Task: estimate the PET-MAD-S 1.6 (machine-learned potential) result for Zn4In2AsPN8 [Pm, no. 6].
Answer: incompressibility 167 GPa

Q: What does HSEsol give for a copper atom occupying an aluminum lattice site in B2 RuAl [Pm-3m, no. 221] (substituted fraction x = 1/16)?
A: The D(E) averaged from about 0.4 eV below to about 0.4 eV above E_F is 0.605 states/eV per atom.

Task: estimate the HSE06 result for a neutral vacant copper site (13-fold site) in TaCu3 [P4/mmm, no. 123] (32 atoms per supercell).
Answer: D(E) averaged from about 0.4 eV below to about 0.4 eV above E_F 0.480 states/eV per atom

Q: What does PBEsol give for the Nb4V2Mo3(0001) surface [P-3m1, no. 164] (16.3 Å thin film)?
A: The work function Φ is 4.1 eV.